Calculated properties

HSE06 run on YAuOS (Cmme), biaxially strained by +2% in the (001) plane finished: cell length a = 5.686 Å, b lattice parameter = 5.717 Å, c-axis length = 8.857 Å, calculated density = 7.704 g/cm³, avg. NN distance rNN = 2.319 Å, min. Y–1NN distance = 2.267 Å